First-principles data

At the r²SCAN level, Si3Ge (P-4m2) at a substitutional Sn doping level of 1.5×10²¹/cm³ (4.17% of Si positions) (ordered alloy, periodic array of neutral dopants, site beside 2 Si and 2 Ge, at the undoped r2SCAN lattice, site symmetry mm2) (remark: not checked against measurements; another form is close in energy, and other methods may prefer it) shows a ⟨d_NN⟩ around Sn of 2.547 angstrom, a distance from Sn to its closest neighboring atom of 2.532 angstrom, a longest first-neighbour distance around the tin atom of 2.562 angstrom, a magnitude of the Sn off-centring from the lattice site of 0.00 angstrom, an average distance from the original host atom to its nearest neighbors before substitution of 2.379 angstrom and a mean lattice strain Δa/a on cell relaxation of 0.614 %.

According to r²SCAN, InGaZnO4 (R3m) with Sn on 25% of the Zn sites (3.1×10²¹ cm⁻³) (crystal with Ga and Zn in separate layers, periodic array of neutral dopants, at the undoped r2SCAN lattice, site symmetry 3m) (remark: not checked against measurements) has a ⟨d_NN⟩ around Sn of 2.177 angstrom, a distance from Sn to its closest neighboring atom of 2.168 angstrom, a longest first-neighbour distance around the tin atom of 2.205 angstrom, a magnitude of the Sn off-centring from the lattice site of 0.03 angstrom and an average distance from the original host atom to its nearest neighbors before substitution of 1.987 angstrom.

At the r²SCAN level, 3C-SiC (F-43m) with Sn on 3.12% of the C sites (1.5×10²¹ cm⁻³) (periodic array of neutral dopants, at the undoped r2SCAN lattice, site symmetry -43m) (remark: not checked against measurements) shows a ⟨d_NN⟩ around Sn of 2.271 angstrom, a magnitude of the Sn off-centring from the lattice site of 0.00 angstrom and an average distance from the original host atom to its nearest neighbors before substitution of 1.887 angstrom.

At the r²SCAN level, 4H-SiC (P63mc) with Sn on 6.25% of the Si sites (3.0×10²¹ cm⁻³) (periodic array of neutral dopants, site beside 4 C (hexagonal), at the undoped r2SCAN lattice, site symmetry 3m) (remark: not checked against measurements; another form is close in energy, and other methods may prefer it) shows a ⟨d_NN⟩ around Sn of 2.058 angstrom, a distance from Sn to its closest neighboring atom of 2.050 angstrom, a longest first-neighbour distance around the tin atom of 2.082 angstrom, a magnitude of the Sn off-centring from the lattice site of 0.02 angstrom, an average distance from the original host atom to its nearest neighbors before substitution of 1.888 angstrom and a mean lattice strain Δa/a on cell relaxation of 1.040 %.

At the r²SCAN level, Si3Ge (P-4m2) at a substitutional Sn doping level of 1.5×10²¹/cm³ (12.5% of Ge positions) (ordered alloy host, periodically repeated neutral impurities of -42m point symmetry, r2SCAN lattice of the dopant-free host) (remark: not checked against measurements) shows a ⟨d_NN⟩ around Sn of 2.528 angstrom, a magnitude of the Sn off-centring from the lattice site of 0.00 angstrom and an average distance from the original host atom to its nearest neighbors before substitution of 2.396 angstrom.

At the r²SCAN level, InP (F-43m) with Sn on 3.12% of the In sites (6.1×10²⁰ cm⁻³) (periodic array of neutral dopants, at the undoped r2SCAN+rVV10 lattice, site symmetry -43m) (remark: not checked against measurements) shows a ⟨d_NN⟩ around Sn of 2.575 angstrom, a magnitude of the Sn off-centring from the lattice site of 0.00 angstrom and an average distance from the original host atom to its nearest neighbors before substitution of 2.549 angstrom.